a free-standing (110) film of 6 cation layers cut from non-polar orthorhombic (Pbcn) Hf0.5Zr0.5O2 (indexed on a 5.0 × 5.7 × 5.2 Å cell, Hf and Zr in alternate planes, bare) was studied in r2SCAN+rVV10 (remark: not checked against measurements), where its cation sublattice layer spacing L1–L2 (L1 at the surface, both faces averaged) equals 3.721 Å, its cation sublattice layer spacing L2–L3 (L1 at the surface, both faces averaged) equals 3.724 Å and its cation sublattice layer spacing L3–L4 (L1 at the surface, both faces averaged) equals 3.732 Å.